First-principles data

r2SCAN run on Sr4As2O in I4mm finished: shear modulus (Hill average) = 35.71 GPa, Young's modulus (Hill average) = 86.97 GPa, elastic constant C11 = 113.8 GPa, elastic constant C12 = 18.17 GPa, elastic constant C13 = 25.31 GPa
HSE12 run on Pt9FeMo2 in P4/mmm finished: density of states within about 0.4 eV of the Fermi level = 0.385 states/eV per atom, spin polarisation near the Fermi level = 16.13 %, largest spin moment on one atom = 3.983 μB
r2SCAN run on AlCu2Sc2 in P4/mbm finished: volume = 17.0 Å³ per atom
optPBE-vdW run on Ga2AsBi in I-42d finished: volume = 28.6 Å³ per atom